DFT results

When In4SiGeO2 in C2, #5 is calculated with SevenNet-l3i5 (machine-learned potential), the alloy formation enthalpy from the I-42d parent compounds In2GeO and In2SiO is -0.234 meV/atom.